Computed values

rutile (TiO₂), technetium atom occupying a titanium lattice site (Tc_Ti), charge +1, spin 1, about C2 symmetry, nucleus: Tc with 6 O at 1.85 to 2.04 Å, part of the defect and with the most spin | PBEsol on HSE06 geometries (remark: not checked against measurements) | quadrupole coupling constant CQ of ⁹⁹Tc 24.6 MHz
bixbyite In₂O₃, technetium atom occupying an indium lattice site (Tc_In), charge +2, spin 1, on the In site with 6 O at a mean 2.19 Å, about C2 symmetry, nucleus: Tc with 6 O at 1.90 to 2.13 Å, part of the defect and with the most spin | PBEsol on HSE06 geometries (remark: not checked against measurements) | quadrupole coupling constant CQ of ⁹⁹Tc 34.0 MHz